Si(100)-2×1 with the dangling bond of every dimer atom saturated by one H, etch step (*Si)2(*SiH)SiF + HF(g) + H2O(g) → (*Si)2SiF2 + *SiH2 + H2O(g) (HF breaking the Si-Si dimer bond, with H2O as the proton's relay; biaxially strained by +2%), computational cell spanning 1.23 nm² in the surface plane / r2SCAN+rVV10 (remark: the saddle covers only part of the step) / lower bound on the imaginary frequency of the transition state 365 1/cm
Ce-doped monoclinic Hf0.5Zr0.5O2 (P21/c) with 12.5% of cation sites substituted, fully relaxed, single Hf14Zr14Ce4O64 SQS / HSE06 on r2SCAN+rVV10 geometries (remark: not checked against measurements) / calculated bandgap (counting any defect levels) 3.96 eV
α-cristobalite SiO2(101) surface with 2.4 OSi(CH3)3 and 2.4 OH groups per nm², C atom (in C2H4O; bonded to H, O and C, and to C of the surface) of reacted MeCHO (turned into C3H7O (with CH3 from the slab, on Si)), θ = 0.61 nm⁻² / PBEsol ΔSCF on r2SCAN+rVV10 geometries (remark: not checked against measurements; one of several forms of this termination; other products may be lower) / core-level C 1s binding-energy shift (relative to C bonded to H, O and C in gaseous MeCHO) -2.39 eV
wurtzite GaN with Sc on 25% of the cation sites, (0001) film at -2% biaxial strain, one quasi-random Ga36Sc12N48 cell, uniform polarization reversal through the layered hexagonal structure / r²SCAN (remark: the same calculation in r2SCAN+rVV10 missed its lab check; real films switch at far lower fields) / intrinsic coercive field from the maximum slope of the switching path, forward 37.3 MV/cm / backward-switching intrinsic Ec, from the steepest gradient of the energy–polarization path 38.0 MV/cm
atomic H adsorbed on a free sheet of graphene, θ = 0.77 nm⁻² / r2SCAN+rVV10 / net Bader charge of the adsorbate 0.04 e / Φ(with adsorbate) − Φ(without adsorbate) -0.18 eV / absolute Hirshfeld spin moment of the adsorbate 0.05 μB
amorphous InGaZnO4 of low density (5.53 g/cm³), O atom (neighbours Zn at 1.86 Å (which has 3 O), In at 2.03 Å (4 O), In at 2.19 Å (6 O); 2.82 Å from the defect) at an O vacancy (charge +2; the missing O was bonded to 2 In and 1 Ga; nearest metals In at 2.4 Å, In at 2.5 Å, Ga at 2.9 Å, Ga at 3.0 Å and Zn at 3.1 Å) / r2SCAN ΔSCF (remark: not checked against measurements; a learned potential made the glass; without the cell's charged background, about 0.2 eV higher per unit of positive charge) / EB(O 1s) − ⟨EB(O 1s, defect-free film)⟩ 0.40 eV
otherwise H-terminated Ge(001)-2×1 with +1.5% in-plane strain, reaction Cl* + H* → HCl(g) (recombinative desorption) with one atom from each of two neighbouring top atoms that aren't dimerised (GeH-Cl and GeH-H), cell cross-section 2.64 nm² parallel to the surface / transition-state theory on RPBE//r2SCAN+rVV10 (remark: r2SCAN+rVV10 missed its lab check on barriers; a lower path may exist) / log10 of the rate constant in s⁻¹ at 300 °C -1.0 / log10 of the rate constant in s⁻¹ at 400 °C 1.1 / log10 of the rate constant in s⁻¹ at 500 °C 2.7
SiH3 adsorbed on Rh(111) precovered with 4.0 Cl per nm², 1.01 nm² cell / RPBE//rev-vdW-DF2 (remark: the same calculation in rev-vdW-DF2 missed its lab check on clean surfaces; an adsorbed state may be short-lived) / reaction energy of formation from gaseous SiH4 and gaseous H2 -1.12 eV
wurtzite BeO in P63mc, Cu on Be's site next to a vacancy of Be, in the lowest form on its migration path / GGA-PBEsol (remark: a rival form or path lies close; not checked against measurements) / Ω_rel for q = -2 with EF at the valence-band maximum 12.5 Å3 / relaxation volume ΔV_rel of the -2 charge state, Fermi energy at the conduction band edge -2.9 Å3
cleavage of the Si–O bond by aqueous NH2O⁻ in the Si(OH)2F-OSi(OH)3 cluster model of SiO2, 3 extra explicit H2O, [etchant] = 1 M, associative pathway / ωB97M-V/C-PCM//B3LYP-D4 (remark: this method missed its lab check) / ΔG‡(25 °C, largest rise from reactants or any earlier minimum) 56.3 kJ mol⁻¹ / log10 of the per-bond transition state theory rate in s⁻¹ at 25 °C in 1 M etchant 2.9
NH2 adsorbed on bare TiN(111), ending in Ti, coverage 1.08 per nm², intact / r2SCAN+rVV10 (remark: the slab's magnetism is unchecked; the slab's magnetism is probably much exaggerated) / deformation energy of the substrate 0.04 eV / adsorbate deformation energy 0.01 eV / E_int between the deformed adsorbate and surface -4.45 eV / nonlocal dispersion contribution to the adsorption energy -0.15 eV / ΔZPE of adsorption 0.12 eV / highest harmonic wavenumber of the adsorbate 3349 1/cm
Co on the Al site at the Σ3 (111)[1-10] symmetric tilt grain boundary of CsCl-type NiAl, 1.76 solute atoms/nm² / DFT-LDA / Co solute magnetic moment 1.01 μB
reaction AlH2(iPr-amd)* → AlH(iPr-amd)* + H* on Al/Co-terminated CoAl(110), iPr-amd: N,N'-diisopropylacetamidinate / optB88-vdW//rev-vdW-DF2 (remark: this method puts whole depositions too far uphill) / energy change of the surface reaction, each species adsorbed on its own -0.04 eV
bare W(110), reaction ethanedithiol → C2H5S2* + H* (ethanedithiol = 1,2-ethanedithiol), 1.13 nm² cell / RPBE//r2SCAN+rVV10 (remark: not checked against measurements) / reaction energy to the adsorbed products, relative to the separated reactants -2.96 eV
vacant O site near the interface of orthorhombic-phase Hf0.5Zr0.5O2(100) on amorphous SiO2, 5.9 Å into the orthorhombic Hf0.5Zr0.5O2 from interface 1, total charge +1, reaction: H in the O vacancy → the vacancy + H on a nearby anion / HSE06 + transition-state theory with a kT/h prefactor (remark: one path at one site in one model; not checked against measurements) / log10 of the ZPE-corrected forward rate constant in s⁻¹ at 125 °C -22.9 / log10 of the ZPE-corrected forward rate constant in s⁻¹ at 400 °C -8.0
In-Ga-Zn oxide (amorphous, 2:1:2 metal atomic ratio), Zn atom (neighbours O at 1.91, 2.04 and 2.04 Å; H at 1.71 Å; nearest metal Zn at 2.78 Å; 1.71 Å from the defect) at an O vacancy holding two H (charge +2; as one H on metal and a hydroxyl; the missing O was bonded to 1 In, 1 Ga and 2 Zn; nearest metals Zn at 1.8 Å, Zn at 2.0 Å, Ga at 2.2 Å, In at 2.9 Å and Zn at 3.3 Å) / HSE06 on r2SCAN geometries (remark: such values missed their lab check; a learned potential made the glass) / ⁶⁷Zn quadrupole coupling constant (C_Q) 21.7 MHz / EFG asymmetry parameter η 0.71